Calculated properties

gallium arsenide in F-43m, No. 216, S substituting for As at the As core of a 30° Shockley partial, Burgers vector 1/6⟨112⟩, line along ⟨110⟩, glide plane (111), core structure: glide set, with its core atoms paired along the line, one defect per 16.0 Å of line by HSE06 on r2SCAN geometries (remark: not checked against measurements; includes the potential of a charged line, which depends on the cell) → ε(+1/-1) − E<sub>VBM</sub>,bulk at the core 0.33 eV